Simulation summary

Formula; Symmetry; Method; Heat of formation [eV atom⁻¹]
Ca2Ge2Zn; C2/m; r2SCAN meta-GGA; -0.6